Compound	System	Functional	Remark	ΔG⦵ at 25 °C [kJ/mol]
aqueous conversion of [VF(H2O)5]²⁺ (octahedral, triplet) to [VF(H2O)6]²⁺ (capped trigonal prismatic, triplet)	atom balance closed with H2O(liq)	PBE0-D3(BJ)/SMD//B3LYP-D4 with no outer waters	not checked against measurements	39.9
aqueous conversion of [Fe(C6H4O2)(H2O)4] (octahedral, quintet, ligand bound by 2 phenolic O) to [Fe(C6H4O2)(H2O)3] (trigonal bipyramidal, quintet, ligand bound by 2 phenolic O)	balanced by liquid water; ligand, in any protonation state: catecholate	LC-ωPBE-D3(BJ)/SMD//B3LYP-D4 with no outer waters	not checked against measurements	-1.7